RhSi (Pnma), Au incorporated on the Rh sublattice (AuRh) | optB86b-vdW on r2SCAN geometries (remark: not checked against measurements) | solution energy (against bulk Au and bulk Rh) 1.63 eV
Mo2C (Pbcn), Ta interstitial (Ta(i)) | optB86b-vdW on r2SCAN geometries (remark: not checked against measurements; it pushes an atom of Mo off its site) | solution energy (against bulk Ta) 4.86 eV
Ta4N5 (I4/m), Li interstitial (Li(i)) | r²SCAN (remark: not checked against measurements) | solution energy (against bulk Li) -1.17 eV
GeSe in the amorphous state, one Ar atom, min.-energy site, 1 cell, d(center–nearest atom) = 3.42 Å in pristine glass, min. contact d(Ar···Se) = 3.55 Å | r2SCAN+rVV10 (remark: not checked against measurements; a learned potential made the glass) | solution energy (from the free gas, negative if bound) -0.25 eV | zero-point correction to the solution energy 0.01 eV
added Sn atom in a-LaAlO3, charge state +2, EF at midgap, averaged over the lowest-energy site of each cell | PBEsol on r2SCAN geometries (remark: not checked against measurements; a learned potential made the glass) | solution energy (against bulk Sn) 0.67 eV | solution energy (against a free Sn atom) -2.89 eV
TiTaN2 (I4_1/amd), Sn incorporated on the Ti sublattice (SnTi), alloy with ordered site occupancies | r²SCAN (remark: not checked against measurements) | solution energy (against bulk Sn and bulk Ti) 6.56 eV
added Mo atom in a-Sc2O3, charge state q = 0, lowest-energy site per supercell, averaged over supercells | HSE06 on r2SCAN geometries (remark: not checked against measurements; a learned potential made the glass) | solution energy (against a free Mo atom) -1.18 eV
added Au atom in a-SiN:H (H content 20 at.%), charge state +3, EF at midgap, averaged over the lowest-energy site of each cell | r²SCAN (remark: not checked against measurements; the glass is a bond-switching model; the guest binds to a flaw of the glass in some cells) | solution energy (against bulk Au) 6.05 eV | solution energy (against a free Au atom) 2.62 eV
OsAl (Pm-3m), iodine trapped by the osmium vacancy, I coordinated by 8 Al and 6 Os, vacancy formation energy included, I referenced to I2 gas and removed Os to elemental Os | PBEsol on rescaled r2SCAN geometries (remark: not checked against measurements) | solution energy (without zero-point energy) 3.81 eV | solution energy (with zero-point energy from r2SCAN) 3.82 eV
MoN (Pnma), boron trapped by the nitrogen vacancy, B adjacent to 6 Mo, counting the cost of creating the vacancy, α-rhombohedral boron as B source, pure N as sink for the removed atom | PBEsol on rescaled r2SCAN geometries (remark: not checked against measurements; the defect's cell may have distorted, which slightly raises its energy) | solution energy (without zero-point energy) 1.41 eV
ZrSi2 (Cmcm), Mg incorporated on the Zr sublattice (MgZr), chemical-potential range limited by precipitation of the pure elements or by vacancies forming spontaneously, without other compounds as competing phases | PBEsol on r2SCAN geometries (remark: not checked against measurements) | solution energy (Zr-rich, Mg from bulk Mg) 2.91 eV | solution energy (Si-rich, Mg from bulk Mg) 0.63 eV
Ti5Si3 (P63/mcm), interstitial Ar, most stable site, Ar next to 6 Ti, Ar taken from Ar gas | r2SCAN+rVV10 on rescaled r2SCAN geometries (remark: not checked against measurements) | solution energy (without zero-point energy) 4.66 eV | solution energy (with zero-point energy from r2SCAN) 4.70 eV
one additional Ir atom in an amorphous SiO2 network carrying one OH group per six Si atoms, charge state +2, EF at midgap, averaged over the lowest-energy site of each cell | HSE06 on r2SCAN geometries (remark: not checked against measurements; the glass is a bond-switching model) | solution energy (against a free Ir atom) -0.41 eV
AuAl2 (Fm-3m), Zr on Al's site | optB86b-vdW on r2SCAN geometries (remark: not checked against measurements) | solution energy (against bulk Zr and bulk Al) 0.68 eV
Nb4N3 (I4/mmm), Sc on Nb's site, the lowest of the inequivalent sites, rich limits set by the pure elements or spontaneous vacancies, ignoring other compounds | RPBE on r2SCAN geometries (remark: not checked against measurements) | solution energy (Nb-rich, Sc from bulk Sc) -1.59 eV | solution energy (N-rich, Sc from bulk Sc) -2.96 eV
TaN (P-6m2), Bi incorporated on the N sublattice (BiN) | PBEsol on r2SCAN geometries (remark: not checked against measurements) | solution energy (against bulk Bi and N2) 13.75 eV